1. Zn and Ti co-doped wurtzite GaN (16.7% and 16.7% of cation sites, respectively), fully relaxed, single Ga32Zn8Ti8N48 SQS, single domain: DFT-PBEsol (remark: the same calculation in r2SCAN+rVV10 missed its lab check) piezoelectric tensor component d33 4.8 pm/V, piezoelectric tensor component d31 -2.2 pm/V, piezoelectric tensor component d15 -2.9 pm/V, effective d33,f of a film clamped by its substrate, along c 3.17 pm/V
2. polar orthorhombic (Pca21) Hf0.5Zr0.5O2 with Y on 6.25% of the cation sites and compensating vacancies on 1.56% of the O sites, stress-free, one quasi-random Hf15Zr15Y2O63 cell, single domain, axis 1 the long one and 3 along the polarization as counted from fluorite: hybrid DFT (HSE06) (remark: not checked against measurements) piezoelectric tensor component d33 -1.5 pm/V, piezoelectric tensor component d31 -3.2 pm/V, piezoelectric tensor component d32 -2.1 pm/V, piezoelectric tensor component d15 -3.4 pm/V, piezoelectric tensor component d24 6.4 pm/V, effective d33,f of a film clamped by its substrate, along c -3.03 pm/V